DFT results

| crystal | space group | functional | remark | result | measured |
|---|---|---|---|---|---|
| tetragonal Pt2Ru5Zr4Hf2 | I4/mmm | r2SCAN meta-GGA | - | G-modulus 86 GPa; Young's modulus E 225 GPa | - |
| cubic AlSc3 | Pm-3m | r2SCAN meta-GGA | - | compression modulus 65 GPa | - |
| trigonal Zn2CuHoO4 | P-3m1 | r2SCAN meta-GGA | 4f levels left out | calculated E_gap 1.79 eV | - |
| triclinic AlCdMg3AgY3K3Se5S7 | P1 | r2SCAN+rVV10 | - | compression modulus 50 GPa | - |
| trigonal ordered HfTe0.5S1.5 | P-3m1 | HSE06 hybrid DFT | - | calculated E_gap 0.71 eV | - |
| tetragonal CdCs2O2 | I4/mmm | HSE06 hybrid DFT | - | calculated E_gap 3.07 eV | - |
| chalcopyrite MgGeP2 | - | r2SCAN meta-GGA | - | mass density 2.99 g/cc; E_hull (compound itself excluded from the hull) 5 meV/atom; atomisation energy per atom 3.50 eV/atom | MgGeP2 (sphalerite, F-43m): density = 2.92 g/cm³ (298 K, X-ray) |
| rhombohedral AcLaP2 | R-3m | r2SCAN meta-GGA | - | ΔHf -1.78 eV/atom | - |